Computed values

Within PBE, FeSbS in Fdd2 (spin polarization neglected) is found to have a bulk modulus of 120 GPa.
Within PBE, Ru4V2HoGe2 in P4/mmm is found to have a volume of 16.0 A^3/atom.
Within r²SCAN, Al3Zr5B in P63/mcm is found to have a magnetic moment of 0.00 μB/atom.
Within r²SCAN, Ta3GaTl2O10 in P1 is found to have a theoretical band gap of 3.01 eV.
Within r²SCAN, CuZrAs in P63/mmc is found to have a theoretical band gap of 0.00 eV.
IrLiB in Fddd (spin polarization neglected) was studied in r²SCAN, where its ΔH_f equals -0.57 eV/atom.
Within r2SCAN+U, elpasolite CrNaRb2F6 is found to have a theoretical direct band gap of 4.10 eV.
Within r²SCAN, Os4LaAs12 in Im-3 is found to have a mass density of 9.47 g cm⁻³, an energy above the convex hull of competing phases of -24 meV per atom, a cohesive energy of the solid of 4.61 eV/atom and a DOS(E_F) of 0.53 per eV per atom.
VCsO2 in I-42d was studied in r2SCAN+U+rVV10, where its highest magnetic moment on any atom equals 1.47 Bohr magnetons, its saturation magnetic polarisation J_s equals 0.32 T and its energy change from FM to the most stable non-FM ordering equals 2 meV per magnetic atom.
Within r²SCAN, CaFeN2 in I-42d is found to have a ΔH_f of -0.55 eV/atom.
Within r²SCAN, antifluorite diberyllium boride in Fm-3m is found to have a bulk modulus of 148 GPa. Measurements on it find a bulk modulus of 124 GPa (298 K, adiabatic).
Within r2SCAN+rVV10, CrMn2TlO6 in Cmcm is found to have a theoretical direct band gap of 1.71 eV.
Within r2SCAN+rVV10, Bi2O3 in Pmn21 is found to have a mass density of 9.12 g cm⁻³ and a cohesive energy of the solid of 3.96 eV/atom. Experimentally, Bi2O3 (P21/c) has a density of 9.33 g/cm³ (296.45 K) and a cohesive energy of 1735.6 kJ/mol (298 K, enthalpy of atomisation at 298.15 K).
Within HSE06, BaTiO3 in C2221 is found to have a theoretical direct band gap of 3.58 eV. Experiment gives BaTiO3 (tetragonal, P4mm) a smallest direct gap of 3.13 eV (single crystal, 298 K, from k^2 extrapolation, optical absorption edge).
Within r2SCAN+rVV10, TaCCl in Pmmn (spin polarization neglected) is found to have a volume of 18.3 A^3/atom.
Pd3Ga in P63/mmc was studied in PBE, where its mass density equals 10.68 g cm⁻³, its energy above the convex hull of competing phases equals 50 meV per atom, its cohesive energy of the solid equals 3.88 eV/atom and its DOS(E_F) equals 0.85 per eV per atom.
Within r2SCANh, MnMg2O3 in P-3m1 is found to have a highest magnetic moment on any atom of 4.20 Bohr magnetons, a saturation magnetic polarisation J_s of 0.00 T and an energy change from FM to the most stable non-FM ordering of -86 meV per magnetic atom.
Within r2SCAN+rVV10, FeIClF in P42mc is found to have a theoretical band gap of 0.39 eV.
Within r²SCAN, SnVPd2 in I4/mmm is found to have a ΔH_f of -0.39 eV/atom.
CoU2O6 in P321 was studied in HSE06, where its theoretical direct band gap equals 3.62 eV and its mass density equals 8.72 g cm⁻³.
copper hydroxyfluoride in Cc was studied in r²SCAN, where its ΔH_f equals -1.25 eV/atom.
Within r²SCAN, BeTiC in P-6m2 is found to have a ΔH_f of -0.68 eV/atom.
Ru2SeS3 in P21 was studied in r2SCAN+rVV10, where its ΔH_f equals -0.67 eV/atom.
TaCs3S4 in I-43m was studied in r2SCAN+rVV10, where its magnetic moment equals 0.00 μB/atom.
Rb2WNF5 in I4mm was studied in HSE06, where its theoretical direct band gap equals 4.86 eV.
Hg3Se2F2 in I213 was studied in r2SCAN+rVV10, where its magnetic moment equals 0.00 μB/atom.
Within PET-OMat, Reuss's bound at 300 K (on a structure that the potential relaxed and DFT didn't), Al3Ca2Li in P63/mmc is found to have a Reuss bulk modulus at room temperature from a machine-learning interatomic potential of 33 GPa.
ZnPtSc in Cmcm was studied in PBE, where its volume equals 17.5 A^3/atom.
Within HSE06, BeSr2N2 in I4/mmm is found to have a theoretical direct band gap of 1.83 eV.
Within r²SCAN, RbPrTa2O7 in P4/mmm is found to have a volume of 15.3 A^3/atom.
Within r2SCAN+rVV10, LiRuWO6 in Pbcn is found to have a highest magnetic moment on any atom of 1.32 Bohr magnetons, a saturation magnetic polarisation J_s of 0.00 T and an energy change from FM to the most stable non-FM ordering of -153 meV per magnetic atom.
AgNa2P in Cmcm was studied in HSEsol, where its theoretical direct band gap equals 1.23 eV, its mass density equals 3.62 g cm⁻³ and its energy above the convex hull of competing phases equals -59 meV per atom.